First-principles data

| Formula | Space group | Case | Theory | Volume [Å³ per atom] |
|---|---|---|---|---|
| tetragonal InMg2Y3 | P4/mmm | - | PET-OMAD-S (machine-learned potential) | 26.1 |
| tetragonal Al3NiRh2 | P4/mmm | - | r2SCAN+rVV10 | 12.7 |
| VNi | P21/m | - | PBEsol | 11.5 |
| YSc2AlN4 | R-3m | -0.8% biaxial strain in the (10-10) plane | r2SCAN+D3(BJ)-ATM | 11.2 |
| MgAgAs-type PtTiGe | - | -3% biaxial strain in the (110) plane | r2SCAN | 16.9 |
| GeTiO4 | P21/c | - | r2SCAN | 9.9 |
| tetragonal GaAgMg2Se4 | I-42m | - | SevenNet-0+D3(BJ) (machine-learned potential) | 25.3 |
| B2Al2PAs3 | Cm | - | PBEsol | 17.5 |